* PtNiSi2 (space group Pmn21), (010) surface, 5.4 Å film: GGA-PBE surface energy γ 1.72 J/m²
* RuIr (space group P4/mmm), (110) surface, 7.7 Å film: MACE-MPA-0 (machine-learned potential) surface energy γ 2.82 J/m²
* TiZrHfN₃(010) slab (space group Imm2, no. 44), 4.5 Å film: PET-MAD-S 1.6 (machine-learned potential) surface energy γ 1.51 J/m²
* ZrO2 (space group Pca21), (100) surface, 5.3 Å film: DFT-LDA (remark: doubtful: it includes the strain energy of another functional's geometry) surface energy γ 1.56 J/m² [lab value: ZrO2 (monoclinic, P21/c): mean surface energy 2.9 J/m² (surface enthalpy, hydrated surface, averaged over facets, calorimetry on nanoparticles)]
* NiCo₂Si₆(100) slab (space group I4/mmm, no. 139), 7.6 Å film: GGA-PBE surface energy γ 1.59 J/m²
* GaYMg(101̄0) slab (space group P6̄2m, no. 189), 12.3 Å film: PET-OMAD-S (machine-learned potential) surface energy γ 1.27 J/m²
* Pd2GeSi (space group Pmc21), (010) surface, 6.3 Å film: GGA-PBE surface energy γ 1.35 J/m²
* Tl2As2TiS6 (space group P-3), (10-10) surface, 17.2 Å film: MACE-MPA-0 (machine-learned potential) surface energy γ 0.20 J/m²
* ilmenite-type lithium niobate(0001) slab (space group R3̄, no. 148), 4.7 Å film: optB88-vdW surface energy γ 0.52 J/m²
* PdNi3 (space group P21/m), (010) surface, 3.6 Å film: MEAM (force field) surface energy γ 1.85 J/m²
* VTaO₅(001) slab (space group P2₁/m, no. 11), 12.4 Å film: PBEsol+U surface energy γ 0.77 J/m²
* tetragonal tungsten disilicide(001) slab, 3.9 Å film: GGA-PBEsol surface energy γ 2.70 J/m²
* Cu₂Au(112̄0) slab (space group P3̄m1, no. 164), 6.8 Å film: PBE+D3(BJ) (remark: doubtful: it includes the strain energy of another functional's geometry) surface energy γ 1.88 J/m²
* ZnBeSTe(010) slab (space group Cm, no. 8), 3.9 Å film: PET-OMat-S (machine-learned potential) surface energy γ 0.16 J/m²
* Ag2CuSn (space group Pmn21), (100) surface, 4.6 Å film: optB88-vdW (remark: doubtful: it includes the strain energy of another functional's geometry) surface energy γ 0.86 J/m²
* trigonal tellurium(0001) slab (space group P3₁21, no. 152), 15.9 Å film: PBEsol+SOC (remark: doubtful: it includes the strain energy of another functional's geometry) surface energy γ 0.38 J/m²
* β-potassium bismuth sulfide(112̄0) slab, 4.2 Å film: MACE-MPA-0 (machine-learned potential) surface energy γ 0.21 J/m²
* silicon dicarbide(112̄0) slab (space group P3̄m1, no. 164), 4.4 Å film: r²SCAN (remark: doubtful: it includes the strain energy of another functional's geometry) surface energy γ 1.97 J/m²
* VHfB₂(110) slab (space group Pmn2₁, no. 31), 8.2 Å film: GGA-PBEsol surface energy γ 3.45 J/m²
* alumina(010) slab (space group Pnnm, no. 58), 14.6 Å film: MACE-MPA-0 (machine-learned potential) surface energy γ 1.60 J/m² [lab value: Al2O3 (phase not stated): mean surface energy 0.905 J/m² (polycrystal)]
* Zn₅SeTe₄(112̄0) slab (space group R3m, no. 160), 8.5 Å film: SevenNet-0 (machine-learned potential) surface energy γ 0.20 J/m²
* B2 ZrRu(110) slab, 11.4 Å film: GGA-PBE (remark: doubtful: it includes the strain energy of another functional's geometry) surface energy γ 2.06 J/m²
* ReCsN₂F₂(001) slab (space group C2/c, no. 15), 6.1 Å film: PET-MAD-S 1.6 (machine-learned potential) surface energy γ 0.15 J/m²
* magnesium metasilicate(001) slab (space group C2/m, no. 12), 5.6 Å film: MACE-MPA-0 (machine-learned potential) surface energy γ 1.14 J/m²